First-principles data

crystal	symmetry	functional	E_form [eV atom⁻¹]
Ag14AuGa	Amm2	DFT (r2SCAN)	-0.01
CeCoSi	P4/nmm	DFT (r2SCAN)	-0.65
Fr3FeCl5	I4/mcm	r2SCAN+U+rVV10	-1.92
CaRh3Ga2	P6/mmm	DFT (r2SCAN)	-0.70
KSnCl2F	P2_1/m	r2SCAN+rVV10	-2.04
ScRhPtSn	I-4m2	DFT (r2SCAN)	-0.93
Y6CP2Te3	C2/m	DFT (r2SCAN)	-1.56
KHfS3	C2/c	r2SCAN+rVV10	-1.58
MgTi	Cmme	DFT (r2SCAN)	0.03
Ni4Pt2Ge	P1	DFT (r2SCAN)	-0.12
ScRu6As4	P-6m2	DFT (r2SCAN)	-0.44
MgWTe3O12	P2	DFT (r2SCAN)	-1.46
CsTlTe2Se4	I-42m	r2SCAN+rVV10	-0.37
PtCu5	C2/m	DFT (r2SCAN)	-0.10
MnFe2Sn3	Cmmm	DFT (r2SCAN)	0.02
ScRhAu2	I4/mmm	DFT (r2SCAN)	-0.68